HSE06 on r2SCAN geometries gives an O atom (bonded to 2 Ga and 1 Zn; 3.84 Å from the defect) at an O vacancy holding one H (charge +1; as H on metal; the missing O was bonded to 1 In, 1 Ga and 1 Zn; nearest metals Zn at 1.8 Å, Ga at 2.2 Å, In at 2.2 Å, Ga at 3.2 Å and Zn at 3.7 Å) in amorphous InGaZnO4 of low density (4.75 g/cm³) (remark: such values missed their lab check; a learned potential made the glass) a ¹⁷O quadrupolar coupling constant C_Q of 5.41 MHz.